La3Mg4Cd4 (R-3m)
functional: r2SCAN
mean atomic volume: 26.8 Å³ per atom

CoMnO3 (C2/m)
functional: PBE+U
mean atomic volume: 10.9 Å³ per atom